Relaxed structures from a DFT study of an N vacancy near the interface of Si3N4 on GaN(1-100)

They can include metastable forms and reference structures, such as a clean host or a free molecule. Learned potentials proposed many of the starting structures, and made any amorphous part.

A periodic cell (Ga160H36N299Si100, charge -1), relaxed in HSE06:
595
Lattice="12.7344 10.3688 0 -12.7344 10.3688 0 -0.7444 -0.0573 24.4299" pbc="T T T"
Ga -8.084 12.921 0.164
Ga -5.008 12.994 0.445
Ga -1.778 2.443 0.537
Ga -1.821 12.808 0.532
Ga 4.679 12.759 0.453
Ga 7.788 12.95 0.458
N 4.559 14.82 0.529
N -11.301 9.61 0.614
N 1.438 9.595 0.634
Ga 1.51 2.56 0.666
N -5.036 4.598 0.702
N 1.412 4.598 0.718
N -1.893 9.682 0.695
N 10.851 9.69 0.693
Ga 1.472 12.862 0.656
N 1.278 14.929 0.702
N -5.189 15.002 0.719
N -1.882 4.457 0.774
N -8.002 9.681 0.82
N -1.957 14.828 0.765
Ga -8.189 7.747 0.92
Ga -1.888 7.713 0.931
Ga 1.306 7.672 0.935
Ga 4.523 7.685 0.93
N 4.741 9.656 0.854
Ga -1.911 18.089 0.932
Ga 1.275 18.056 0.906
Ga -5.026 7.718 0.953
Ga 7.691 7.716 0.97
N -4.982 9.661 0.965
N 7.777 9.661 0.975
N -0.171 1.931 1.55
Ga -0.189 10.327 1.514
Ga 12.554 10.344 1.513
N -3.428 12.327 1.534
N -0.202 12.285 1.546
N 9.347 12.321 1.544
N -6.554 12.406 1.51
Ga -9.679 10.39 1.612
N 3.098 12.281 1.611
N 6.253 12.347 1.578
N -9.608 12.35 1.579
Ga 2.943 15.496 1.571
Ga -3.444 5.139 1.74
Ga -0.223 5.141 1.692
Ga 3.164 5.208 1.72
Ga 3.042 10.309 1.654
Ga -3.395 10.386 1.722
Ga 9.359 10.381 1.734
Ga -6.543 10.471 1.748
Ga -3.547 15.509 1.734
Ga -0.319 15.509 1.688
Ga 6.105 15.492 1.68
N 2.91 17.447 1.745
Ga 5.855 5.184 1.777
N -6.634 7.06 1.825
N -0.311 7.097 1.848
Ga 6.218 10.402 1.795
N -0.325 17.47 1.843
N -3.455 7.079 1.869
N 6.11 7.132 1.874
N 2.891 7.157 1.851
N -3.466 17.448 1.875
Ga -0.203 2.55 3.433
Ga 3.028 2.59 3.437
N -9.754 9.715 3.45
N -0.21 9.725 3.424
Ga -3.414 12.936 3.434
Ga -0.221 12.914 3.427
Ga 3.02 12.928 3.448
Ga 9.343 12.932 3.443
Ga -6.579 12.974 3.413
N 2.966 14.884 3.438
N -0.206 20.093 3.417
N -0.239 4.501 3.521
N -3.387 9.722 3.543
N 2.979 9.73 3.51
Ga 6.18 12.94 3.452
N -3.444 14.875 3.548
N -0.251 14.866 3.51
N 6.126 14.881 3.507
N -3.431 4.503 3.55
N 2.941 4.524 3.572
Ga -6.61 7.768 3.599
Ga -3.427 7.759 3.638
Ga -0.253 7.763 3.619
Ga 2.933 7.769 3.634
Ga 6.124 7.776 3.645
Ga 9.303 7.756 3.645
N -6.577 9.733 3.551
N 6.166 9.742 3.607
N 9.357 9.722 3.554
N -6.598 14.897 3.601
Ga -0.259 18.134 3.611
Ga 2.936 18.118 3.553
N -1.794 1.934 4.39
N 1.401 1.937 4.37
Ga 1.354 5.155 4.45
Ga -11.352 10.358 4.368
Ga -8.183 10.367 4.424
Ga -4.986 10.368 4.448
Ga -1.78 10.354 4.413
Ga 1.368 10.361 4.39
Ga 10.966 10.353 4.418
N -8.145 12.312 4.408
N -4.994 12.312 4.391
N -1.809 12.303 4.384
N 1.389 12.314 4.371
N 4.592 12.319 4.42
N 7.765 12.314 4.413
Ga -1.836 15.517 4.449
Ga 1.366 15.515 4.395
Ga 4.532 15.531 4.421
Ga -1.824 5.15 4.455
Ga -5.022 5.162 4.456
Ga 4.533 5.162 4.49
N -8.213 7.118 4.483
N -5.03 7.115 4.518
N -1.838 7.107 4.53
N 1.335 7.116 4.52
N 4.526 7.125 4.536
N 7.716 7.122 4.547
Ga 4.555 10.369 4.461
Ga 7.767 10.365 4.476
Ga -5.02 15.536 4.486
N -1.834 17.474 4.529
N 1.354 17.475 4.473
Ga 1.386 2.568 6.233
N -11.358 9.708 6.221
N 1.37 9.716 6.242
Ga -1.807 12.93 6.248
Ga 1.381 12.938 6.233
Ga -1.798 2.561 6.254
N -5.016 4.524 6.29
N -1.827 4.512 6.296
N 1.363 4.518 6.298
N 4.55 4.528 6.327
Ga -1.833 7.747 6.34
Ga -8.196 7.761 6.306
Ga -5.019 7.759 6.331
Ga 1.351 7.755 6.327
Ga 4.542 7.764 6.346
N -8.191 9.717 6.257
N -4.989 9.713 6.269
N -1.788 9.707 6.258
N 4.545 9.723 6.29
N 7.754 9.717 6.294
N 10.953 9.705 6.261
Ga -8.163 12.949 6.256
Ga -4.994 12.945 6.252
Ga 7.75 12.945 6.267
Ga 4.571 12.953 6.264
N -5.004 14.891 6.319
N -1.824 14.881 6.292
N 1.379 14.891 6.251
N 4.55 14.904 6.269
Ga -1.828 18.114 6.339
Ga 1.363 18.117 6.294
Ga 7.724 7.76 6.353
N -0.199 1.923 7.188
Ga -3.426 5.149 7.221
Ga -0.228 5.142 7.212
Ga 2.955 5.162 7.226
Ga 6.143 5.167 7.241
N -6.612 7.123 7.239
N -3.435 7.103 7.243
N -0.24 7.1 7.234
N 2.943 7.119 7.241
Ga -12.926 10.338 7.182
Ga -3.389 10.345 7.162
Ga -0.203 10.342 7.189
Ga 9.358 10.346 7.174
Ga -9.783 10.354 7.168
Ga -6.589 10.363 7.155
Ga 2.946 10.359 7.184
Ga 6.151 10.366 7.173
N -9.762 12.308 7.186
N -6.579 12.315 7.208
N -3.396 12.299 7.186
N -0.204 12.297 7.186
N 2.97 12.315 7.187
N 6.157 12.322 7.212
N 9.346 12.301 7.194
Ga -3.417 15.516 7.233
Ga -0.217 15.51 7.189
Ga 2.962 15.532 7.199
Ga 6.134 15.538 7.218
N -0.223 17.467 7.216
N 2.95 17.485 7.217
N 6.132 7.124 7.263
N -3.421 17.471 7.254
Ga -0.193 2.538 9.047
Ga -3.389 2.558 9.047
N -0.22 4.49 9.048
Ga -9.783 7.76 9.04
N -9.774 9.716 9.004
N -6.585 9.73 8.97
N -3.394 9.686 8.977
N -0.187 9.689 9.028
N 2.957 9.72 9.019
N 6.152 9.733 8.985
N 9.347 9.687 8.987
Ga -3.392 12.925 9.042
Ga -0.195 12.909 9.046
Ga -9.754 12.956 9.031
Ga 2.979 12.959 9.033
N -0.209 14.861 9.031
N 2.982 14.908 9.05
Ga -0.24 18.097 9.04
N -0.181 20.054 9.022
N -3.445 4.507 9.064
N 2.978 4.536 9.072
Ga -3.454 7.731 9.073
Ga -0.251 7.732 9.052
Ga -6.605 7.774 9.069
Ga 2.948 7.762 9.057
Ga 6.135 7.776 9.086
Ga -6.572 12.965 9.061
Ga 6.162 12.968 9.066
N -6.586 14.908 9.079
N -3.435 14.873 9.073
N 6.142 14.912 9.06
Ga -3.444 18.099 9.081
N -1.852 7.053 9.945
Ga -1.806 10.294 9.906
Ga 10.938 10.293 9.909
Ga -8.169 10.404 9.866
Ga -4.982 10.354 9.867
Ga 4.565 10.407 9.874
Ga 7.759 10.357 9.874
N -1.838 17.42 9.943
N 1.353 17.465 9.947
N -1.788 1.879 9.97
N 1.417 1.911 9.992
Ga -1.832 5.099 9.954
Ga 1.371 5.136 9.969
Ga -5.029 5.159 10.041
Ga 4.575 5.179 10.02
N -8.203 7.132 9.981
N -5.045 7.111 10.037
N 1.344 7.098 9.954
N 4.532 7.133 9.989
N 7.699 7.111 10.044
Ga -11.336 10.325 9.987
Ga 1.392 10.328 9.994
N -1.79 12.249 9.968
N -4.973 12.317 9.995
N 1.415 12.283 9.993
N 7.761 12.32 9.997
N -8.181 12.363 10.006
N 4.552 12.367 10.009
Ga -5.02 15.527 10.048
Ga -1.82 15.466 9.953
Ga 1.377 15.505 9.961
Ga 4.573 15.549 10.012
N -4.978 9.687 11.635
N 7.761 9.688 11.64
N -8.119 9.78 11.639
N 4.614 9.783 11.646
N -1.791 9.589 11.687
N 10.95 9.588 11.69
Ga -1.762 2.46 11.826
Ga 1.457 2.526 11.833
N -1.84 4.402 11.758
N 1.401 4.471 11.791
Ga -1.907 7.647 11.767
Ga 1.291 7.738 11.757
Ga -8.249 7.824 11.782
Ga 4.484 7.826 11.786
Ga -1.761 12.828 11.826
Ga 1.458 12.894 11.837
N -1.829 14.77 11.758
N 1.406 14.839 11.786
Ga -1.896 18.013 11.764
Ga 1.298 18.103 11.752
N -5.079 4.55 11.905
N 4.609 4.619 11.885
Ga -5.084 7.764 11.894
Ga 7.656 7.765 11.897
N -11.3 9.692 11.852
N 1.431 9.695 11.857
Ga -8.169 13.04 11.868
Ga -4.936 12.964 11.856
Ga 4.564 13.042 11.873
Ga 7.797 12.967 11.858
N -5.072 14.917 11.91
N 4.608 14.989 11.881
Ga -6.51 10.415 12.543
Ga 6.226 10.417 12.543
N -0.306 6.965 12.64
Ga -3.379 10.147 12.618
Ga 9.362 10.146 12.62
N -6.561 12.336 12.645
N 6.173 12.338 12.648
N -0.297 17.329 12.637
N -0.098 1.853 12.748
Ga -0.24 4.964 12.709
N 2.852 7.102 12.703
Ga -12.96 10.247 12.745
Ga -0.233 10.247 12.745
Ga -0.233 15.328 12.714
N 2.856 17.469 12.705
Ga -3.407 4.959 12.791
Ga 2.942 5.167 12.762
N -3.468 6.942 12.769
Ga -9.597 10.332 12.762
Ga 3.136 10.334 12.768
N -3.352 12.105 12.789
N 9.381 12.105 12.788
N -0.097 12.221 12.754
Ga -3.399 15.327 12.792
Ga 2.944 15.534 12.765
N -3.458 17.31 12.764
N -6.734 7.372 12.934
N 6.003 7.372 12.93
Ga -6.616 5.302 13.041
Ga 6.121 5.298 13.036
N -9.701 12.296 12.973
N 3.033 12.298 12.982
H -6.57 12.515 13.649
H 6.166 12.514 13.652
N -8.889 9.164 14.136
N 3.844 9.161 14.138
H -0.769 9.867 14.135
H -0.752 20.246 14.141
Si -10.059 7.979 14.231
Si 2.67 7.979 14.228
N -3.773 9.197 14.201
N 8.967 9.194 14.203
N -0.315 4.043 14.348
Si -0.301 7.425 14.307
Si 5.458 8.549 14.345
Si -0.292 17.783 14.305
N -3.441 3.878 14.371
N 3.169 4.343 14.41
Si -3.461 7.541 14.445
Si -7.277 8.552 14.352
N -6.36 9.968 14.37
N 6.374 9.965 14.367
N -3.425 14.247 14.372
N -0.305 14.41 14.357
N 3.172 14.713 14.416
Si -3.45 17.907 14.44
Si -3.155 2.189 14.508
Si -0.106 2.383 14.454
Si -3.149 12.558 14.51
Si -0.102 12.75 14.461
N 1.058 8.448 14.621
Si -9.824 13.029 14.642
N 1.062 18.811 14.62
Si 2.91 13.032 14.654
N -1.858 7.512 14.969
N -6.712 15.36 14.979
N 6.017 15.366 14.989
N -1.848 17.874 14.964
N -1.568 1.775 15.116
N -1.564 12.14 15.121
Si -4.854 10.039 15.184
Si 7.88 10.033 15.182
N 1.402 2.137 15.386
N 0.279 6.291 15.43
N 1.402 12.511 15.4
N 0.292 16.651 15.429
H -1.562 0.856 15.539
Si 4.479 4.417 15.515
N -4.317 6.316 15.489
H -1.559 11.223 15.546
Si 4.477 14.789 15.528
N -4.306 16.682 15.476
N -4.143 11.594 15.627
N 8.585 11.59 15.624
N 2.874 7.137 15.682
N 5.578 7.567 15.737
N 2.883 17.516 15.693
Si -0.374 4.825 15.844
N -7.158 7.576 15.753
N -8.463 13.019 15.796
N 4.269 13.023 15.812
Si -3.564 4.676 15.856
Si -3.55 15.046 15.856
Si -0.36 15.188 15.858
H -1.794 17.64 15.947
Si -5.978 6.303 16.032
Si 6.766 6.3 16.017
H -1.801 7.277 15.952
Si 1.276 7.445 16.1
Si 1.28 17.809 16.099
N -1.968 4.852 16.512
N -5.033 9.038 16.541
N 7.693 9.032 16.538
H -5.398 13.876 16.456
H 7.32 13.883 16.475
N -1.956 15.216 16.521
Si -8.534 7.112 16.696
Si 4.199 7.11 16.675
H -6.006 8.783 16.675
H 6.72 8.779 16.669
N -4.482 3.547 16.883
N -10.52 10.458 16.899
N 2.216 10.474 16.919
N -4.473 13.92 16.88
N 4.268 5.368 16.971
N 4.27 15.739 16.988
Si 1.613 1.735 17.126
H 1.564 4.845 17.111
Si 1.613 12.117 17.148
H 1.574 15.227 17.132
N 0.625 4.478 17.217
N 0.636 14.859 17.245
Si -4.075 12.244 17.299
Si 8.646 12.236 17.294
Si -8.317 12.601 17.46
Si 4.419 12.608 17.477
N 0.802 8.013 17.581
H -2.823 9.778 17.586
H 9.899 9.761 17.595
N 0.794 18.375 17.577
N 6.629 6.242 17.859
N -6.126 6.255 17.892
Si 8.52 9.449 17.949
Si -4.2 9.463 17.947
Si -11.703 9.706 17.867
Si 1.042 9.711 17.89
N -0.699 20.292 17.947
N -0.687 9.933 17.966
N -7.957 10.958 18.007
N 4.78 10.967 18.029
Si -1.876 5.328 18.125
N -8.889 8.092 18.083
N 3.844 8.102 18.052
Si -9.31 9.834 18.098
Si 3.43 9.841 18.103
N -9.894 12.873 18.124
N 2.844 12.887 18.143
Si -1.872 15.693 18.135
N 0.225 1.968 18.249
Si 5.39 5.085 18.22
N -7.124 13.652 18.231
N 5.623 13.655 18.239
N -2.644 2.095 18.278
N -1.814 7.019 18.322
N -4.997 11.031 18.294
N 7.729 11.019 18.297
N 0.237 12.355 18.281
N -2.635 12.47 18.297
Si 5.374 15.454 18.255
N -1.83 17.387 18.318
Si -0.64 8.198 18.493
Si -0.653 18.563 18.479
Si -1.245 1.024 18.706
Si 0.346 3.662 18.694
Si -1.231 11.402 18.729
Si 0.368 14.055 18.736
H 2.373 6.158 18.839
H 2.345 16.54 18.84
N -3.401 5.123 18.98
N -4.262 8.067 18.954
N 8.447 8.054 18.953
Si -6.532 10.646 19.007
Si 6.203 10.63 19.027
N -3.399 15.485 18.983
N -1.169 4.193 19.228
N -10.644 9.835 19.24
Si -5.866 7.505 19.266
Si 6.84 7.483 19.273
N 2.109 9.823 19.258
N -1.159 14.575 19.252
Si -2.778 3.502 19.411
Si -3.19 6.831 19.399
Si 3.433 7.009 19.382
N -6.681 9.005 19.397
N 6.028 8.987 19.401
Si -2.77 13.875 19.432
Si -3.205 17.196 19.394
Si 3.417 17.353 19.409
N 4.822 5.91 19.66
N 4.764 16.211 19.712
Si 2.754 2.882 19.84
N 1.537 4.132 19.872
H -5.214 4.335 19.901
Si 5.802 13.127 19.908
Si -6.961 13.158 19.912
Si 2.759 13.247 19.865
N 1.568 14.527 19.923
H -5.201 14.68 19.859
N -0.12 8.361 20.094
H -7.363 8.933 20.146
N -0.144 18.727 20.084
H 5.346 8.921 20.151
N -1.673 10.814 20.381
N 11.047 10.814 20.361
Si -11.248 8.921 20.527
N -6.753 11.549 20.479
N 6.015 11.529 20.507
N 4.319 13.626 20.499
N -8.442 13.707 20.485
Si 1.523 8.893 20.552
N -5.764 14.2 20.563
N 6.972 14.187 20.59
N -9.93 7.8 20.809
N 2.853 7.799 20.81
N -3.271 2.817 20.937
H -0.643 3.338 20.968
N -2.732 6.877 21.012
N -5.827 7.204 20.986
N 6.901 7.217 21.005
N -10.575 12.166 20.999
N 2.125 12.172 21.008
N -3.282 13.201 20.958
H -0.649 13.707 21.004
N -2.768 17.247 21.013
Si 4.767 4.886 21.067
Si 4.774 15.156 21.116
H -2.01 6.181 21.206
Si -0.823 9.502 21.188
H -2.064 16.537 21.226
Si -0.862 19.865 21.169
H -5.753 6.24 21.269
H 7.081 6.267 21.296
Si 1.694 4.954 21.394
H 2.797 11.523 21.391
H -9.854 11.607 21.439
N -0.607 2.506 21.544
Si 1.741 15.314 21.483
Si -2.099 1.697 21.559
Si -2.119 12.064 21.572
N -0.631 12.872 21.577
N 3.303 5.347 21.771
N -12.044 9.78 21.808
N 0.741 9.757 21.827
Si -4.736 13.605 21.886
Si 8.032 13.581 21.887
N 3.344 15.554 21.888
Si 0.988 2.289 22.144
Si 0.965 12.645 22.169
N 1.083 6.343 22.275
Si -6.847 11.34 22.262
Si 5.878 11.357 22.301
Si -2.921 7.812 22.393
Si -5.77 8.238 22.432
Si 6.939 8.259 22.444
N 1.148 16.72 22.366
Si -2.961 18.189 22.39
H -1.137 3.85 22.521
Si 2.672 7.168 22.461
N -1.734 9.052 22.542
H -1.204 14.247 22.506
Si 2.608 17.78 22.5
N -1.761 19.417 22.529
N 1.262 3.893 22.636
N -4.197 9.005 22.641
N -6.971 9.542 22.638
N -7.202 15.211 22.628
N 8.513 9.027 22.653
N 5.742 9.57 22.66
N 1.196 14.253 22.675
N 5.585 15.209 22.682
N -4.269 4.577 22.871
N -1.246 4.788 22.917
N -5.644 12.46 22.89
N 7.109 12.456 22.91
N -4.348 14.97 22.889
N -1.316 15.193 22.886
N 2.73 9.009 23.145
N -10.06 9.135 23.095
N -8.323 11.548 23.193
N -2.608 11.675 23.204
N 10.146 11.683 23.195
N 4.415 11.583 23.298
Si 3.941 4.907 23.408
Si 0.382 5.163 23.44
Si -2.892 10.004 23.39
Si 1.277 9.998 23.406
Si 9.836 10.014 23.389
Si -11.511 10.066 23.385
Si 0.308 15.534 23.436
Si 4.077 15.642 23.437
Si -5.728 5.315 23.525
Si -8.546 9.871 23.489
Si 4.177 9.869 23.529
Si -5.838 15.702 23.537
Si -2.757 5.134 23.597
N -5.821 7.01 23.641
N 6.84 7.035 23.648
N -11.674 11.749 23.568
N 1.079 11.7 23.57
Si -2.828 15.519 23.593
N -2.812 6.799 23.732
N -8.991 6.903 23.675
N -2.862 17.183 23.734
N 3.532 6.546 23.852
H 0.115 6.814 24.076
H 0.004 17.176 24.082
H -5.77 9.852 24.407
H 6.972 9.861 24.422
